First-principles data

W2Ru3Ir3 (space group P-6m2), Ta substituting for W (site 1 of 2), 1 in 6 by r2SCAN => lattice constant a 5.484 Å, lattice constant c 4.385 Å, mean distance from the doped site to its 12 nearest neighbours 2.741 Å, change in volume per atom 0.500 %